Hf$_{3}$Zr$_{2}$N$_{5}$ (I4/mmm, #139), C$_\text{N}$ defect (next to 1 Hf and 5 Zr), 1 in 25 by r²SCAN => length of lattice vector a 3.219 Å, cell parameter along the c axis 22.81 Å, mean dopant–neighbour distance over the 6 closest atoms 2.258 Å, volumetric strain based on volume per atom 0.347 %
Mg$_{2}$Fe$_{3}$Sn (R$\bar{3}$m, #166), Pb$_\text{Mg}$ defect, 1 in 8 by r²SCAN (remark: doubtful: it includes the strain energy of another functional's geometry) => ΔE$_{sub}$ 0.76 eV